Computed values

At the r2SCAN meta-GGA level, a 2D form of HfSnSeS3 (+1.6% uniaxial strain in its plane, at right angles to a shortest lattice vector) shows an electron effective mass of 0.33 m_e. According to GLLB-SC, PbTiO3 (lead titanium oxide) in Amm2 (on the lattice of PbZrO3) has an electron effective mass of 1.65 m_e. According to DFT (PBEsol), Li2LaBiS4 (lithium lanthanum bismuth sulfide) in C2/m has an electron effective mass of 0.42 m_e. According to TPSS, marcasite RuP2 (+3% uniaxial strain along [100], other dimensions held) has an electron effective mass of 0.64 m_e. According to DFT (PBE), Pb2TiSnO6 (lead titanium tin oxide) in P4mm (+2.4% biaxial strain in the (110) plane) has an electron effective mass of 0.51 m_e. Experimentally, In2O3 (Ia-3) has an electron mass of 0.3 m_e (density-of-states). At the r2SCAN+rVV10 level, In2O3 (indium oxide) in P3_121 shows an electron effective mass of 0.14 m_e. According to DFT (PBEsol), Rb2AgTaS4 (rubidium silver tantalum sulfide) in Fddd (on the lattice of Cs2AgTaS4) (remark: doubtful) has an electron effective mass of 1.40 m_e. According to DFT-LDA, WMoS4 in P-6m2 has an electron effective mass of 0.51 m_e. At the optB88-vdW level, rutile ZnF2 in P4_2/mnm (-0.8% uniaxial strain along [100]) shows an electron effective mass of 0.43 m_e. At the r2SCAN+D3(BJ) level, RuO4 (ruthenium oxide) in C2/c (+1.6% uniaxial strain along [001], other dimensions held) shows an electron effective mass of 2.44 m_e. In the lab, Si3N4 (amorphous) shows an electron mass of 0.5 m_e (film, approximate value). According to GFN1-xTB (tight binding), alpha-Si3N4 in P31c (-0.8% uniaxial strain along [0001]) has an electron effective mass of 0.86 m_e. At the DFT (PBE) level, KBiO2 in R-3m shows an electron effective mass of 0.35 m_e. At the DFT (PBE) level, PbSb2O6 in R-3m (at 4.5 GPa) shows an electron effective mass of 2.48 m_e. According to DFT (PBE), HfTiO4 (hafnium titanium oxide) in Pmn2_1 (at 20 GPa) has an electron effective mass of 1.43 m_e. At the DFT (PBEsol) level, Mg3CdZn2O6 (magnesium cadmium zinc oxide) in Cm (+3% uniaxial strain along [010]) (remark: doubtful: the differences between the cells may be largely numerical noise or rounding) shows an electron effective mass of 0.25 m_e. At the DFT (PBEsol) level, Mg3MnO4 (magnesium manganese oxide) in Pm-3m (-2% biaxial strain in the (001) plane) shows an electron effective mass of 0.34 m_e. According to rSCAN, GaAlPAs in Pmm2 has an electron effective mass of 0.33 m_e. Experimentally, CdTe (F-43m) has an electron mass of 0.11 m_e (density-of-states). At the DFT (PBE) level, wurtzite CdTe in P6_3mc shows an electron effective mass of 0.05 m_e. In experiments on CsI (CsCl type, Pm-3m) at ambient pressure, the electron mass is 0.42 m_e (band mass, not polaron mass). According to DFT (PBE), B2 CsI (at 4 GPa) (remark: doubtful: the pseudopotential, basis or grid may have caused an error) has an electron effective mass of 0.27 m_e. According to DFT (PBE), a 2D form of Hf2ZrSe6 (hafnium zirconium selenide) (+1.5% biaxial strain in its plane) has an electron effective mass of 0.35 m_e. According to DFT (PBE), MgCd2Zn3O6 (magnesium cadmium zinc oxide) in C222 (+0.5% biaxial strain in the (010) plane) has an electron effective mass of 0.12 m_e. At the DFT (PBEsol) level, InAl7P8 in R3m shows an electron effective mass of 0.33 m_e. At the mBJ level, Y3Sc4N7 in C2/m (remark: doubtful) shows an electron effective mass of 0.32 m_e. At the GLLB-SC level, PbCl2-type SnCl2 (+1.5% biaxial strain in the (100) plane) (remark: doubtful) shows an electron effective mass of 1.13 m_e. According to r2SCAN meta-GGA, monoclinic Na2CO3 (-1.5% biaxial strain in the (001) plane) has an electron effective mass of 0.61 m_e. According to r2SCAN+rVV10, B2O3 in R-3c (+3% biaxial strain in the (0001) plane) has an electron effective mass of 0.62 m_e. At the r2SCAN meta-GGA level, ZrTiO4 (zirconium titanium oxide) in P2/c (+2% biaxial strain in the (010) plane) shows an electron effective mass of 0.80 m_e. According to rSCAN, Ga2TeSe in P6_3mc (remark: doubtful) has an electron effective mass of 0.14 m_e. According to DFT-LDA, Sr2TiMnO6 (strontium titanium manganese oxide) in Fm-3m (remark: doubtful) has an electron effective mass of 0.49 m_e. At the GLLB-SC level, MgZn3O4 (magnesium zinc oxide) in P3m1 (+0.8% biaxial strain in the (0001) plane) shows an electron effective mass of 0.29 m_e. According to DFT-LDA, AlB2N3 in Amm2 has an electron effective mass of 0.52 m_e. According to DFT-LDA, K2TaSbO6 in P4/mmm has an electron effective mass of 0.21 m_e.